First-principles data

When the reaction O-SiMe2(NMe2)* + H2O2 → O-SiMe2(OOH)* + HNMe2 (co-reactant's ligand exchange; following O-H* + SiMe2(NMe2)2 → O-SiMe2(NMe2)* + HNMe2; the grafted Si is bonded to one O of the surface) on hydroxylated (101) surface of α-cristobalite SiO2, 4.9 OH nm⁻², all single silanols (1.63 nm² cell) is calculated with rev-vdW-DF2//r2SCAN+rVV10 (remark: r2SCAN+rVV10 missed its lab check on barriers; a higher saddle may lie on the way; a lower path may exist), the activation energy from the adsorbed state is 0.84 eV, the apparent barrier referenced to separated reactants is 0.14 eV, the reverse activation energy from the adsorbed products is 1.44 eV and the effective energy barrier including the desorption step (largest climb from any state to any later state) is 1.01 eV.